{"compound": "insertion of SiH(OCH3) into the H3Si–OH bond", "method": "CCSD(T) at the basis limit", "complex binding energy [kJ/mol]": 28.85, "insertion barrier height [kJ/mol]": 0.93, "ΔE of reaction [kJ/mol]": -187.34}
{"compound": "insertion of SiH(NH2) into the H3Si–I bond", "method": "ωB97M-V (Psi4)", "complex binding energy [kJ/mol]": 12.23}
{"compound": "insertion of GeHF into the H3Si–NH2 bond", "method": "CCSD(T) at the basis limit", "complex binding energy [kJ/mol]": 72.75, "insertion barrier height [kJ/mol]": 39.15, "ΔE of reaction [kJ/mol]": -85.71}
{"compound": "insertion of CH(NH2) into the FH2Si–Cl bond", "method": "ωB97M-V (PySCF, basis: def2-QZVPPD)", "complex binding energy [kJ/mol]": 3.00}
{"compound": "insertion of GeH2 into the H3Si–NH2 bond", "method": "CCSD(T) at the basis limit", "complex binding energy [kJ/mol]": 78.87, "insertion barrier height [kJ/mol]": 4.39, "ΔE of reaction [kJ/mol]": -111.40}
{"compound": "insertion of Al(OH) into the HOH2Si–SeH bond", "method": "CCSD(T) at the basis limit", "complex binding energy [kJ/mol]": 30.14, "insertion barrier height [kJ/mol]": 69.22, "ΔE of reaction [kJ/mol]": -108.66}
{"compound": "insertion of AlCl into the H3Ge–OH bond", "method": "ωB97M-V (PySCF)", "complex binding energy [kJ/mol]": 50.87}
{"compound": "insertion of SiCl(SiH3) into the H3Si–NH2 bond", "method": "CCSD(T) at the basis limit", "complex binding energy [kJ/mol]": 91.05, "insertion barrier height [kJ/mol]": -31.58, "ΔE of reaction [kJ/mol]": -206.72}
{"compound": "the insertion of Si(OH)2 into H3Si-PH2", "method": "CCSD(T) at the basis limit", "complex binding energy [kJ/mol]": 12.74, "insertion barrier height [kJ/mol]": 85.51, "ΔE of reaction [kJ/mol]": -120.40}